Within ωB97X-D3(BJ), gaseous InF3(NCMe)⁺ (doublet, cation of: (acetonitrile)trifluoroindium) is found to have a largest F-In-N angle of 114 degrees.